Computed values

Task: estimate the rev-vdW-DF2 result for butanal adsorbed on Mo(110), with half a layer of O in threefold hollows (2×1) (coverage 0.89 × 10¹⁴ cm⁻², molecular state).
Answer: length of the shortest adsorbate-to-surface O-Mo bond 2.06 angstrom